α-Al2O3 in R-3c, Ga on Al's site next to N on O's site, charge +2, spin 1/2, about C1 symmetry, nucleus: O with 1 N at 1.44 Å and 3 Al at 1.87 to 2.15 Å, 1.44 Å from the atom with the most spin by r2SCAN on HSE06 geometries (remark: in a test radical the isotropic part was over 25% off the all-electron value) => isotropic ¹⁷O hyperfine constant A_iso -13.9 MHz, uniaxial hyperfine constant b of the oxygen-17 nucleus (A∥ = a + 2b) -13.5 MHz
zircon-type HfSiO₄, substitutional Mn on the Hf site (Mn_{Hf}), charge -1, spin 2, about C2v symmetry, nucleus: O with 1 Si at 1.60 Å and 1 Hf at 2.01 Å, 2.58 Å from the atom with the most spin, mean of 2 alike by DD-PBE0 on HSE06 geometries => isotropic ¹⁷O hyperfine constant A_iso -3.40 MHz, uniaxial hyperfine constant b of the oxygen-17 nucleus (A∥ = a + 2b) -1.35 MHz, ¹⁷O quadrupolar coupling constant CQ -3.42 MHz, integrated spin magnetization in the atom's Voronoi volume 0.021 electrons
MgO in Fm3̄m, cubic, defect pair of substitutional N on the O site and a H interstitial defect (N_{O}–Hᵢ), charge -1, spin 1/2, about Cs symmetry, nucleus: O with 1 H at 1.98 Å and 6 Mg at 2.05 to 2.19 Å, 1.98 Å from the atom with the most spin by DD-PBE0 on HSE06 geometries (remark: this charge is never the stable one) => isotropic ¹⁷O hyperfine constant A_iso -71.8 MHz, uniaxial hyperfine constant b of the oxygen-17 nucleus (A∥ = a + 2b) -15.3 MHz, ¹⁷O quadrupolar coupling constant CQ -0.09 MHz, integrated spin magnetization in the atom's Voronoi volume 0.088 electrons
monoclinic ZrO₂, substitutional In on the Zr site (In_{Zr}), charge +1, spin 1, about C1 symmetry, nucleus: O with 3 Zr at 2.05 to 2.18 Å, 2.7 Å from the atom with the most spin by r2SCAN on HSE06 geometries (remark: a lower, rearranged state exists; in a test radical the isotropic part was over 25% off the all-electron value) => isotropic ¹⁷O hyperfine constant A_iso -8.37 MHz, uniaxial hyperfine constant b of the oxygen-17 nucleus (A∥ = a + 2b) -8.15 MHz